Computed values

We ran binary-encounter-Bethe (BEB) theory on G0W0 levels//ωB97X-D3(BJ) on gaseous TaF2 (name: tantalum difluoride) (remark: not checked against measurements; a ground state's spin is unsure) and found that its electron-impact ionization rate constant (Maxwellian EEDF, Te = 2 eV) is 4.9e-16 m³/s, its electron-impact ionization rate constant (Maxwellian EEDF, Te = 3 eV) is 2.8e-15 m³/s, its electron-impact ionization rate constant (Maxwellian EEDF, Te = 5 eV) is 1.4e-14 m³/s and its electron-impact ionization rate constant (Maxwellian EEDF, Te = 10 eV) is 5.8e-14 m³/s.